First-principles data

When the (10-13) surface of LiTaTe2 in P63/mmc is calculated with r²SCAN+rVV10, the surface formation energy is 0.68 J m⁻².

We ran r²SCAN+rVV10 on the (0001) surface of HgGa4As4Se in R3m (remark: may be polar) and found that its surface formation energy is 0.81 J m⁻².

When the (211) surface of Ni4SnSb12 in Im-3 (no spin) is calculated with r2SCAN meta-GGA, the surface formation energy is 0.47 J m⁻².

We ran r2SCAN meta-GGA on the (41-50) surface plane of rhombohedral La3AsSe3 in #161 and found that its surface formation energy is 0.77 J m⁻².

We ran r2SCAN meta-GGA on the (100) surface plane of orthorhombic Mg2Nb11Ga39O4 in #65 and found that its surface formation energy is 0.31 J m⁻².

We ran r2SCAN meta-GGA on the (100) surface plane of orthorhombic zinc(II) oxide (ZnO) in #71 and found that its surface formation energy is 0.60 J m⁻².

When the (100) surface of CuSc31Se32S16 in C2/m is calculated with r2SCAN meta-GGA, the surface formation energy is 1.18 J m⁻².

When the (100) surface plane of monoclinic TbGeSe3 in #14 is calculated with r²SCAN+D4, the surface formation energy is 0.39 J m⁻².

When the (10-11) surface of CuZnTeI in R3m is calculated with r²SCAN+rVV10, the surface formation energy is 0.44 J m⁻².

We ran r²SCAN+rVV10 on the (11-20) surface plane of hexagonal Ba2Pd9Hg in #187 and found that its surface formation energy is 1.39 J m⁻².

When the (100) surface plane of tetragonal LaW4B4 in #86 is calculated with r2SCAN meta-GGA (remark: perhaps lowered by a distortion), the surface formation energy is 2.39 J m⁻².

We ran r²SCAN+U on the (10-11) surface plane of hexagonal CuIrO2 in #194 and found that its surface formation energy is 1.23 J m⁻².

We ran r²SCAN+rVV10 on the (010) surface plane of monoclinic FeSb8(BF4)7F36 in #8 (remark: perhaps lowered by a distortion) and found that its surface formation energy is 0.16 J m⁻².

We ran r2SCAN meta-GGA on the (02-21) surface of Ti2FeAl3 in R-3m and found that its surface formation energy is 1.75 J m⁻².

When the (001) surface plane of orthorhombic Cs2AgAsTe4 in #70 is calculated with r²SCAN+rVV10, the surface formation energy is 0.20 J m⁻².

We ran r²SCAN+rVV10 on the (-111) surface of Sb2SeBr4 in P1 and found that its surface formation energy is 0.23 J m⁻².